SrZnSbF [#129], neutral interstitial O atom (O_i), vs. pure elements, 32 atoms/cell by MACE-MPA-0 (machine-learned potential) → formation energy -1.94 eV
Mn2Cl2BrI [Cm], neutral Br-on-I antisite, 24-atom cell, from the pure elements by MACE-MPA-0 (machine-learned potential) (remark: doubtful: it includes the strain energy of another functional's geometry) → formation energy -0.80 eV
YSc5AlN7 [#8], neutral Sc-site vacancy (VSc) (site 4 of 5), vs. pure elements, 42 atoms/cell by HSE06 (remark: doubtful: it includes the strain energy of another functional's geometry) → formation energy 11.37 eV
Rh4CuZnGa2 [#123], neutral antisite Rh on the Zn sublattice (RhZn), vs. pure elements, 32 atoms/cell by r²SCAN+D3(BJ)-ATM → formation energy 1.89 eV
Sc5Sn2Sb [#140], neutral antisite Sb on the Sc sublattice (SbSc) (14-fold site), vs. pure elements, 32 atoms/cell by r2SCAN → formation energy 1.89 eV
Hf2V3Rh [#166], neutral antisite vanadium on the Hf sublattice, vs. pure elements, 24 atoms/cell by HSE06 (remark: doubtful: it includes the strain energy of another functional's geometry) → formation energy 1.21 eV
Sc4Ga3Ge [#25], neutral Sc-site vacancy (VSc) (next to 6 Ga and 1 Ge), vs. pure elements, 32 atoms/cell by PBEsol → formation energy 3.25 eV
TaNb2WSe8 [#25], neutral antisite Se on the Ta sublattice (SeTa), vs. pure elements, 48 atoms/cell by r²SCAN+SOC (remark: doubtful: it includes the strain energy of another functional's geometry) → formation energy 3.79 eV
Pt5GaAs [#123], neutral antisite Ga on the As sublattice (GaAs), vs. pure elements, 28 atoms/cell by HSE06 (remark: doubtful: it includes the strain energy of another functional's geometry) → formation energy -0.31 eV
Cd5Zn2S6Se [#160], neutral Cd-site vacancy (VCd) (site 2 of 5), vs. pure elements, 42 atoms/cell by MACE-MPA-0 (machine-learned potential) → formation energy 2.98 eV
GaAlPSb [Pm], neutral P vacancy (site 2 of 3), 24-atom cell, from the pure elements by GAM → formation energy 3.10 eV
BaCaGa2Si2 [#194], neutral Ca-site vacancy (VCa), vs. pure elements, 36 atoms/cell by r²SCAN+SOC → formation energy 2.68 eV
Hf3TiN4 [Cmmm], neutral Ti vacancy, 32-atom cell, from the pure elements by r2SCAN (remark: doubtful) → formation energy 1.58 eV
Cs2BrClF2 [I4mm], neutral Cl vacancy, 30-atom cell, from the pure elements by HSE06 → formation energy 1.16 eV
MgZn2WO6 [#146], neutral Zn-site vacancy (VZn) (6-fold site), vs. pure elements, 40 atoms/cell by PBEsol → formation energy 4.82 eV
In2Al2AsSb3 [#1], neutral antisite Al on the As sublattice (AlAs), vs. pure elements, 32 atoms/cell by MACE-MPA-0 (machine-learned potential) → formation energy 1.55 eV
CaPdPtGe2 [#119], neutral Ge-site vacancy (VGe), vs. pure elements, 25 atoms/cell by SOGGA (remark: doubtful: it includes the strain energy of another functional's geometry) → formation energy 1.79 eV
ordered Sn0.375Ge0.25Si0.375 [#156], neutral antisite Si on the Sn sublattice (SiSn) (site 2 of 3), vs. pure elements, 32 atoms/cell by optPBE-vdW (remark: doubtful: it includes the strain energy of another functional's geometry) → formation energy -0.31 eV
Ti5In2 [#12], neutral Ti-site vacancy (VTi) (site 2 of 3), 28-atom host supercell, Ti-rich regime by PBEsol → formation energy 2.05 eV
SrMgCu10 [#47], neutral Cu-site vacancy (VCu) (site 3 of 5), vs. pure elements, 24 atoms/cell by PET-OMAD-S (machine-learned potential) → formation energy 0.97 eV
WTi3O8 [#25], neutral O-site vacancy (VO) (site 4 of 6), vs. pure elements, 24 atoms/cell by PBEsol → formation energy 4.42 eV
Mo3ReS6Te2 [#25], neutral Te self-interstitial (Te_i), vs. pure elements, 24 atoms/cell by rVV10 → formation energy 3.17 eV
ScAs [P63/mmc], neutral As interstitial, 32-atom cell, Sc-rich by mBEEF (remark: doubtful: it includes the strain energy of another functional's geometry) → formation energy 4.97 eV
K2PdF3Cl [#38], neutral Cl-site vacancy (VCl), vs. pure elements, 28 atoms/cell by r2SCAN → formation energy 2.43 eV